First-principles data

orthorhombic Ag8Sc2Ca3SrGe6 (Fmm2) by HSE06 hybrid DFT (remark: doubtful: it includes the strain energy of another functional's geometry) -> excess enthalpy over a mechanical mixture of P-4m2 Ca2ScAg4Ge3 and P-4m2 Sr2ScAg4Ge3 2.153 meV per atom